Calculated properties

| Formula | Space group | Case | Method | Remark | Result |
|---|---|---|---|---|---|
| an O vacancy near the interface of amorphous Hf0.5Zr0.5O2 on amorphous SiO2 | - | 1.2 Å into the amorphous Hf0.5Zr0.5O2 from interface 1, total charge 0, reaction: the O vacancy + H2 → 2 H on its cations | RPBE | one path at one site in one model; the H2 is bound to the site; the start differs between HSE06 and r2SCAN; not checked against measurements | forward activation energy 0.17 eV; reaction energy ΔE$_r$ (E$_{FS}$ − E$_{IS}$) -1.57 eV |
| cubic CoAl (cobalt aluminide) | Pm$\bar{3}$m | P$_\text{i}$ migration | r²SCAN | not checked against measurements; run without spin, though r2SCAN would give the crystal moments; the small cell strains the interstitial, raising its energy; the small cell strains the saddle, raising its energy | activation barrier for 3D migration neglecting zero-point vibrational energy 0.21 eV; ZPE-corrected migration barrier for 3D diffusion 0.19 eV |
| NiF$_2$ (110) | - | reaction Ni* + 2 F* + 2 pyridine(g) → Ni vacancy + NiF2(py)2(g) (py = pyridine) at a top Ni atom (originally bonded to 5 F), 1.20 nm² slab cell | ωB97M-V//r²SCAN+rVV10 | not checked against measurements; a structure isn't fully relaxed; another spin state is close in energy | overall reaction energy, normalised to the number of atoms removed 3.03 eV |
| MgO | Fm-3m | Ti on Mg's site next to a vacancy of Mg, charge +2, spin 1, about C2v symmetry, nucleus: O with 5 Mg at 2.13 to 2.24 Å, with the most spin, mean of 2 alike | HSE | HSE06, which gave the structure, may spread the hole too far | atomic p spin population ρ$_p$ (PAW sphere) 0.607 electrons |